Simulation summary

1. Mg1 Se2 Zn1 [P-4m2, No. 115], In-for-Mg substitution, alloy with ordered site occupancies: r2SCAN+rVV10 net atomic charge of In from Bader analysis, defect charge state +1 1.17 e